{"formula": "interstitial H near the interface of amorphous Al2O3 on amorphous InGaZnO4", "case": "6.5 Å into the amorphous InGaZnO4 from interface 2, bonded to 1 O at charge +1, bonded to 2 Zn at charge -1", "xc": "r²SCAN", "remark": "one site in one model; one charge is only metastable; the same calculation in HSE06 missed its lab check", "(+1/-1) charge transition level above the a-InGaZnO4 VBM [eV]": 2.63}
{"formula": "a-SiO2 surface, OH coverage 4.1 nm⁻²", "case": "reaction O-H* + BCl3 → O-BCl2* + HCl (first ligand exchange), surface supercell of 1.45 nm²", "xc": "r2SCAN+rVV10", "remark": "one patch of a glass that a learned potential made", "d(H–Cl) at the TS (bond formed) [Å]": 1.82, "d(B–O) at the TS (bond formed) [Å]": 1.42, "transition-state interatomic distance of the O–H bond broken in the reaction [Å]": 1.05, "transition-state interatomic distance of the B–Cl bond broken in the reaction [Å]": 2.25, "lower limit of the transition-state imaginary frequency [cm⁻¹]": 156}
{"formula": "amorphous TiO2 with 4.1 OH per nm²", "case": "reaction O-H* + Hf(MeCp)2Me(OMe) → O-Hf(MeCp)2(OMe)* + CH4 (Hf(MeCp)2Me(OMe) = methoxo(methyl)bis(methylcyclopentadienyl)hafnium), 1.46 nm² cell", "xc": "r2SCAN+rVV10", "remark": "not checked against measurements; one patch of a glass that a learned potential made", "final-state energy with products adsorbed, relative to reactants at infinite separation [eV]": -3.21, "overall energy change of reaction from isolated reactants to isolated products [eV]": -2.91, "byproduct desorption energy, E_des [eV]": 0.30}
{"formula": "amorphous InGaZnO4", "case": "In atom (bonded to 6 O; 3.65 Å from the defect) at an O vacancy (charge 0; the missing O was bonded to 2 Ga and 1 Zn; nearest metals Ga at 1.3 Å, Zn at 1.9 Å, Ga at 2.5 Å, Ga at 3.1 Å and Zn at 3.4 Å)", "xc": "r²SCAN", "remark": "such values missed their lab check, which had only other elements; a learned potential made the glass", "¹¹⁵In quadrupolar coupling constant C_Q [MHz]": 238, "quadrupolar asymmetry": 0.61}
{"formula": "Si2H6* dissociation to 2 SiH3* on Mo(110) pre-covered with 8.0 O atoms/nm²", "case": "A = 1.12 nm²", "xc": "optB88-vdW//rev-vdW-DF2", "remark": "the same calculation in rev-vdW-DF2 missed its lab check on clean surfaces' barriers; the layer rearranges into a higher form than its reference, and a lower one may exist; an adsorbed state may be short-lived", "reverse barrier referenced to the products adsorbed separately [eV]": 0.76}
{"formula": "amorphous InGaZnO_x (In/Ga/Zn molar ratio 3/1/2)", "case": "O atom (bonded to 2 In and 2 Zn; 3.00 Å from the defect) at interstitial H (charge -1; as H on metal; nearest metals In at 1.7 Å, Zn at 2.4 Å, Zn at 2.4 Å, Zn at 2.5 Å and In at 2.8 Å)", "xc": "HSE06 on r2SCAN geometries", "remark": "such values missed their lab check; a learned potential made the glass; usually not the lowest form at this charge", "C_Q(¹⁷O) [MHz]": -2.11}
{"formula": "O_i in a-In-Ga-Zn-O (In:Ga:Zn = 5:1:6)", "case": "site that forms a peroxide in charge state 0, with one O bonded to Zn at 2.04 Å and In at 2.22 Å and the other to In at 2.36, 2.44 and 2.47 Å", "xc": "HISS", "remark": "a learned potential made the glass; not checked against measurements, and a related check on crystals missed; a single hole may be bound too weakly; one site in one model; includes a lasting rearrangement of the glass", "acceptor level (0/-1) below Ec [eV]": 0.72, "double acceptor level (-1/-2) below Ec [eV]": 1.63, "acceptor level (0/-1) above Ev [eV]": 2.40, "double acceptor level (-1/-2) above Ev [eV]": 1.49}
{"formula": "isolated slab with 5 metal-atom layers built from bulk antipolar Pbca ZrO2 in the (010) orientation", "case": "Miller indices referred to a 10.1 × 5.3 × 5.1 Å cell, clean surface", "xc": "r2SCAN+rVV10", "remark": "not checked against measurements", "surface excess stress parallel to the cell edge of length 5.08 Å (positive values indicate tension) [N/m]": -2.18, "surface stress σs perpendicular to the 5.08 Å cell vector (negative if compressive) [N/m]": -4.24, "surface shear stress magnitude along the 5.08 Å cell vector [N/m]": 0.00}
{"formula": "amorphous In-Zn oxide (In:Zn = 5:1)", "case": "O atom (bonded to 3 In; 3.74 Å from the defect) at interstitial H (charge +1; as a hydroxyl; nearest metals In at 2.6 Å, In at 2.7 Å, In at 2.9 Å, In at 3.0 Å and In at 3.2 Å)", "xc": "r²SCAN", "remark": "such values missed their lab check; a learned potential made the glass", "C_Q(¹⁷O) [MHz]": 4.57, "quadrupolar asymmetry": 0.78}
{"formula": "wurtzite GaN", "sg": "P63mc, hexagonal", "case": "Fe_Ga–V_N pair, defect charge +2, total spin 2, approximate point group Cs", "xc": "HSE06", "summed spin population Σρ(Fe) [electrons]": 3.75, "summed spin population Σρ(Ga) [electrons]": -0.08, "summed spin population Σρ(N) [electrons]": 0.33}
{"formula": "Al(dmap)(CH3)2 adsorbed on Al-terminated θ-CuAl2(001) precovered with 10.9 O per nm²", "case": "1.83 nm² cell, dmap: 1-dimethylamino-2-propoxide", "xc": "rev-vdW-DF2", "remark": "the surface itself rearranges; the layer rearranges into a lower form than its reference", "net charge of the adsorbed species by Bader analysis [e]": 0.00, "change in work function due to adsorption [eV]": -1.21, "highest-frequency harmonic mode of the adsorbate [cm⁻¹]": 3072}
{"formula": "amorphous MoO3, OH coverage 4.1 nm⁻² (native MoOx model)", "case": "reaction O-H* + MoCl5 → O-MoCl4* + HCl (with that O pulled off the surface), supercell area of 1.46 nm²", "xc": "r2SCAN+rVV10", "remark": "this method missed its lab check on barriers; from a constrained structure, not a true saddle; one patch of a glass that a learned potential made", "reaction barrier from the adsorbed state [eV]": 0.84, "ETS − E(separated reactants) [eV]": -0.29}
{"formula": "reaction Ir(MeCp)(chd)* → Ir(cyclo[CH2CHCHCHCHCH])(MeCp)* + H* on Ir(211)", "case": "chd: 1,3-cyclohexadiene", "xc": "harmonic transition-state theory on r2SCAN+rVV10//rev-vdW-DF2", "remark": "the same calculation in rev-vdW-DF2 missed its lab check on barriers; DFT didn't follow the whole path", "log10 of the forward rate constant in s⁻¹ at 200 °C": 2.1, "log10 of the forward rate constant in s⁻¹ at 300 °C": 3.9, "log10 of the forward rate constant in s⁻¹ at 400 °C": 5.2, "log10 of the reactive sticking probability at 300 °C": 0.0}
{"formula": "AlN(0001), with NH2 on three in four of the top Al atoms and NH3 on the rest", "case": "tris(acetylacetonato)ruthenium adsorbed, 1.00 nm² cell", "xc": "r2SCAN+rVV10", "remark": "crowded by its periodic images; the polar slab has an unscreened field", "adsorption-induced change in cell dipole moment, positive with the positive end outward [e Å]": 0.05, "zero-point correction to the adsorption energy, ΔE_ZPE [eV]": 0.03, "harmonic adsorption entropy at 250 °C and 1 bar [J/(mol K)]": -241}
{"formula": "H5La2", "sg": "I41/amd, tetragonal", "case": "r2SCAN-optimized geometry", "xc": "PBEsol", "average Fermi velocity [×10⁵ m/s]": 3.82}
{"formula": "the reaction CHCHC(O)CHCCHC* + O* → CCHC(O)CHCCHC* + OH* on Ru(0001)", "xc": "r2SCAN+rVV10//rev-vdW-DF2", "remark": "the same calculation in rev-vdW-DF2 missed its lab check", "Ea relative to separately adsorbed reactants [eV]": 1.56}
{"formula": "Pbca ZrO2 doped with 6.25% Sn on the cation sublattice plus 3.12% uncompensated vacancies on the O sublattice", "case": "σ = 0, single SQS configuration, Zr30Sn2O62", "xc": "r2SCAN+rVV10", "remark": "not checked against measurements", "pseudocubic short-axis length [Å]": 5.011, "intermediate-length cell edge in the pseudocubic setting [Å]": 5.107, "longest pseudocubic lattice constant [Å]": 5.266}
{"formula": "bare Cu(111)", "case": "reaction HfCp(NMe2)3 → C11H22HfN3* + H* (by C-H scission; HfCp(NMe2)3 = (cyclopentadienyl)tris(dimethylamido)hafnium) at a full inhibitor layer of HCOOH (bound by HCOOH → CHO2* + ½ H2; 6.7 per nm²), less one molecule per cell,, 1.48 nm² cell", "xc": "optB88-vdW//r2SCAN+rVV10", "remark": "not checked against measurements", "ETS − E(separated reactants) [eV]": -0.80, "reaction barrier from the adsorbed state [eV]": 0.35, "TS energy on the inhibited surface relative to that on the uninhibited surface, each at its best site [eV]": -0.27, "final-state energy with products adsorbed, relative to reactants at infinite separation [eV]": -1.31}
{"formula": "W (110), bare", "case": "reaction Hf(OiPr)4 → Hf(OiPr)3* + OiPr* (Hf(OiPr)4 = tetraisopropoxohafnium) at a full inhibitor layer of acetic acid (bound by AcOH → C2H3O2* + ½ H2; 7.4 per nm²), less one molecule per cell,, cell footprint 1.48 nm², gas pressure set to 10 Pa", "xc": "transition-state theory on rev-vdW-DF2//r2SCAN+rVV10", "remark": "not checked against measurements; a higher saddle may lie on the way; the inhibitors move aside, over an unknown barrier; with estimated vibrations", "log10(k/s⁻¹) from the adsorbed state at 250 °C": -26.9}
{"formula": "the reaction CHCHCHC* → CCHCHC* + H* on Si/Ti-terminated C54-TiSi2(131) (axes a < b < c)", "xc": "r2SCAN+rVV10//rev-vdW-DF2", "remark": "not checked against measurements", "reaction energy for separately adsorbed reactants and products [eV]": 0.62}
{"formula": "interstitially incorporated Sb in amorphous SiO2", "case": "total cell charge 0, mean over cells of the lowest-energy site", "xc": "r²SCAN", "remark": "not checked against measurements; a learned potential made the glass", "incorporation energy with respect to bulk Sb [eV]": 2.54, "solution energy relative to a free Sb atom [eV]": 0.00}
{"formula": "one N atom replacing one O atom in amorphous In-Ga-Zn oxide (In:Ga:Zn atomic ratio 10:1:1)", "case": "O site with Zn–O = 1.97 Å, In–O = 2.13, 2.21 Å and Ga–O = 2.15 Å before defect formation", "xc": "HISS", "remark": "a learned potential made the glass; not checked against measurements, and a related check on crystals missed; one site in one model", "ΔE_rxn of O vacancy filling (½N2 reference, charge +2 → -1, EF = EC, negative when favored) [eV]": 1.03}
{"formula": "Si", "sg": "Fd-3m, cubic", "case": "(111) cleavage through a layer of substitutional Ga on Si sites, Ga coverage 1.95 atoms nm⁻² or 1 per 4 primitive 1×1 cells, no net cell charge, cleavage through a 2.36 Å interlayer gap", "xc": "r2SCAN+rVV10 on r2SCAN geometries", "remark": "not checked against measurements; may depend on the slab's thickness; less certain, as the guest may lift the face's reconstruction", "E_seg per Ga atom (bulk → relaxed cleavage surface, negative values weaken cohesion) [eV]": -0.82, "relative change in relaxed cleavage energy compared with the pristine crystal [%]": -7.7, "relaxed cleavage energy (sum over both faces) [J/m2]": 3.04}
{"formula": "Ta", "sg": "Im-3m, cubic", "case": "relaxed [111] tensile loading at a fixed hydrostatic pressure of −2 GPa, stress and strain measured from equilibrium at that pressure", "xc": "r²SCAN", "remark": "the structure may change to another form before the highest stress", "bond length d of the most stretched Ta–Ta pair at a tensile strain of 9.4% [Å]": 3.139, "bond length d of the most stretched Ta–Ta pair at a tensile strain of 10% [Å]": 3.157, "bond length d of the most stretched Ta–Ta pair at a tensile strain of 12.5% [Å]": 3.229, "bond length d of the most stretched Ta–Ta pair at a tensile strain of 15% [Å]": 3.301, "bond length d of the most stretched Ta–Ta pair at a tensile strain of 17.5% [Å]": 3.372}
{"formula": "amorphous In-Zn oxide (In:Zn = 1:5)", "case": "O atom (neighbours Zn at 1.99 Å (which has 4 O), In at 2.05 Å (5 O), In at 2.12 Å (5 O); 3.88 Å from the defect) at an O vacancy holding two H (charge 0; as two H on metals; the missing O was bonded to 1 In and 3 Zn; nearest metals Zn at 2.0 Å, Zn at 2.1 Å, In at 2.4 Å, Zn at 2.6 Å and Zn at 2.6 Å)", "xc": "LAK ΔSCF on r2SCAN geometries", "remark": "not checked against measurements; a learned potential made the glass", "oxygen 1s core-level binding energy minus its mean value in the film without defects [eV]": -0.23}
{"formula": "reaction MoH2Cp2* → MoH2(cyclo[CCHCHCHCH])(Cp)* + H* on Mo/N-terminated β-Mo2N(001)", "xc": "rev-vdW-DF2", "remark": "this method puts whole depositions too far uphill", "reaction energy for separately adsorbed reactants and products [eV]": -0.25}
{"formula": "Si–O bond cleavage in Si(CH3)3-OCH2CH3 by H2O in the aqueous phase", "case": "+3 explicit H2O, pure H2O, direct, no adduct", "xc": "r2SCAN-D4/SMD//B3LYP-D4", "remark": "this method missed its lab check; the change with temperature is unreliable", "log10 of the Eyring rate constant per bond (s⁻¹) in pure water at 80 °C": -8.3, "log10 of the Eyring rate constant per bond (s⁻¹) in pure water at 160 °C": -6.0}
{"formula": "AlCpI adsorbed on Al-terminated Al3Ti(110)", "xc": "optB88-vdW//rev-vdW-DF2", "remark": "the same calculation in rev-vdW-DF2 missed its lab check", "ΔEf [Al(s), CH4(g), HI(g), H2(g) reference] [eV]": 2.96}
{"formula": "AlN (wurtzite), B content 4.17% of cation sites", "case": "(0001)-oriented film at 0% biaxial strain, single Al46B2N48 special quasirandom structure, monodomain", "xc": "r²SCAN", "remark": "the same calculation in r2SCAN+rVV10 missed its lab check", "d33,f along the film normal [pm/V]": 3.63}
{"formula": "BN", "sg": "F-43m, cubic", "case": "Ta_B, q = +2, without phonon-carrier scattering", "xc": "HSE06 (partly with r2SCAN force constants) + T-matrix and Boltzmann transport", "remark": "the same calculation in r2SCAN missed its lab check on dopants that give free carriers; the defect's scattering is probably a little low; from a small supercell, whose images affect the defect strongly", "lattice thermal conductivity at 300 K for a defect concentration of 1 × 10¹⁷ cm⁻³ [W m-1 K-1]": 896, "300 K lattice thermal conductivity at a defect density of 1E18 cm-3 [W m-1 K-1]": 856, "lattice thermal conductivity at 300 K for a defect concentration of 1 × 10¹⁹ cm⁻³ [W m-1 K-1]": 652, "κL at 300 K with 1 × 10²⁰ defects/cm³ [W m-1 K-1]": 255, "phononic thermal conductivity at 300 K with 1 × 10²¹ defects per cubic centimetre [W m-1 K-1]": 52.7}
{"formula": "gas-phase reaction TiCl4 + SiH4 → TiHCl3 + SiH3Cl", "xc": "r2SCAN-D4//PBE0-D3(BJ)", "remark": "not checked against measurements", "enthalpy of activation at 298 K (one step, relative to separated reactants) [kJ mol⁻¹]": 122.0}
{"formula": "an extra In atom in amorphous SiO2 with one OH group to six Si", "case": "charge +1, mean over cells", "xc": "r2SCAN+rVV10 on r2SCAN geometries", "remark": "not checked against measurements; the glass is a bond-switching model", "effective migration barrier over 10 Å, measured from the lowest site [eV]": 0.99}